DFT results

According to DFT (PBEsol), tetragonal AlCdC2Ni6 (space group P4/mmm, tetragonal) (superlattice with 1/1 periodicity) has a DOS near EF (about ±0.4 eV) of 0.536 states/eV per atom.